Within DFT (PBE), a two-dimensional (2D) nanosheet of GeIBr is found to have an ionization potential of 5.87 eV. Measurements on bulk PbSeO3 (P21/m) find a band gap of 3.17 eV. Within HSE06@PBE, a sheet of PbSeO3 [P21/m] (2 layers) is found to have a calculated band gap of 4.30 eV. HZO [I-4m2, no. 119] was studied in DFT (r2SCAN), where its volume equals 14.2 Å³ per atom. A neutral O vacancy (VO) (site 8 of 8) in aluminum tantalum niobium oxide Al2TaNbO8 [Cm, no. 8] (cell size N_atoms = 36) was studied in DFT (PBEsol), where its mean outward shift of the defect site's first shell of neighbours equals 0.022 Å and its largest shift of a host atom equals 0.068 Å. Experiment gives bulk WO3 (P21/c) a band gap of 2.72 eV. Within DFT (r2SCAN), a tetragonal tungsten(VI) oxide(100) slab [P4/ncc, no. 130] (10.5 Å thick film) is found to have a calculated band gap of 1.84 eV. A sheet of PbBr2 [Pnma] (3 layers) was studied in r2SCAN+rVV10, where its cleavage energy equals 0.16 J/m². an intermetallic TiTaRe2(110) slab [Fm-3m, no. 225] (4.5 Å thick film) was studied in DFT (r2SCAN), where its density of states within about 0.2 eV of the Fermi level equals 1.152 states/eV per atom. Within MACE-MPA-0 (machine-learned potential), Al2In3P3As2 [R3m, no. 160] (remark: without LO-TO splitting) is found to have a highest zone-center phonon frequency of 409 cm⁻¹. A two-dimensional (2D) nanosheet of LiSbO2 [P4mm, no. 99] (thickness of 4 layers) was studied in rev-vdW-DF2 (remark: doubtful), where its ionization potential equals 4.90 eV. The (010) face of titanium cobalt palladium germanide Ti3CoPd2Ge3 [Amm2, no. 38] (11.5 Å thick film) was studied in DFT (r2SCAN), where its surface energy equals 2.05 J/m². Experimentally, SiO2 (amorphous) has an electron affinity of 0.9 eV (298 K). The (001) surface of α-cristobalite SiO2 [P41212] (5.3 Å film) was studied in DFT (LDA), where its electron affinity equals 4.74 eV. Within DFT (PBE), a neutral Pb vacancy (VPb) in barium lead niobium oxide BaPbNb2O6 [P4/mmm, no. 123] (cell size N_atoms = 40) is found to have a density of states within about 0.4 eV of the Fermi level of 0.242 states/eV per atom. A sheet of VPBr [P3m1] (3 layers) was studied in optB88-vdW, where its net magnetic moment equals 0.33 μB per atom. Within MACE-MPA-0 (machine-learned potential), ZrHfSrBaO6 [I-4, no. 82] is found to have a formation energy of -3.45 eV per atom. an intermetallic Li2Ag5(001) slab [C2/m, no. 12] (8.6 Å thick film) was studied in DFT (PBEsol) (remark: doubtful: it includes the strain energy of another functional's geometry), where its surface energy equals 0.75 J/m². A (110) thin film of rhodium metal (thickness ~13 Å, Ag replacing the outermost Rh atoms) was studied in DFT (PBEsol), where its calculated band gap equals 0.00 eV.